First-principles data

| Crystal | System | Functional | Remark | Result |
|---|---|---|---|---|
| interstitial B at the Σ5 (310)[001] symmetric tilt grain boundary in CsCl-type NiAl | one boron atom for every 0.52 nm² of grain boundary, elongated normal to it at 0 K with transverse dimensions constrained, 112-site bicrystal of least width 5.7 Å, boundaries separated by 13 Å, strain based on the clean bicrystal's length, positive values tensile | DFT (r2SCAN) | not fully relaxed | normal stress at 18.75% strain 16.1 GPa; normal stress at 19.5% strain 16.4 GPa; normal stress at 21% strain 15.9 GPa |
| substitutional phosphorus impurity at the Σ5 (310)[001] symmetric tilt grain boundary in face-centered cubic copper | one phosphorus atom for every 0.20 nm² of grain boundary, elongated normal to it at 0 K with transverse dimensions constrained, 40-site bicrystal of least width 3.6 Å, boundaries separated by 12 Å, strain based on the clean bicrystal's length, positive values tensile | DFT (r2SCAN) | - | normal stress at 12% strain 9.6 GPa; normal stress at 18% strain 9.5 GPa |
| symmetric tilt Σ3 (111)[1-10] grain boundary in CsCl-type RhAl | loaded normal to the GB at 0 K, lateral dimensions fixed, 28-site bicrystal, minimum width 4.2 Å, GB spacing 12 Å, 450 eV cutoff, strain relative to the clean bicrystal length, tension positive | RPBE | not fully relaxed | normal stress at 15% strain 9.1 GPa; normal stress at 18% strain 8.6 GPa |
| the (20-21)[1-210] symmetric tilt grain boundary in hcp Ru | pulled along its normal at 0 K with the lateral lattice held, 44-site bicrystal 2.7 Å across at its narrowest with boundaries 13 Å apart, 450 eV cutoff, strain counted from the clean bicrystal's length, tension positive | DFT (r2SCAN) | - | normal stress at 0% strain 0.1 GPa; normal stress at 3% strain 15.2 GPa; normal stress at 6% strain 26.6 GPa; normal stress at 9% strain 34.4 GPa; normal stress at 12% strain 36.2 GPa; normal stress at 12.75% strain 36.0 GPa |
| Σ7 (321)[-111] symmetric tilt boundary in fcc Al doped substitutionally with Cd | one cadmium atom for every 0.30 nm² of grain boundary, elongated normal to it at 0 K with transverse dimensions constrained, 52-site bicrystal of least width 4.9 Å, boundaries separated by 14 Å, strain based on the clean bicrystal's length, positive values tensile | RPBE | not fully relaxed | normal stress at 16.5% strain 4.1 GPa; normal stress at 24% strain 3.9 GPa |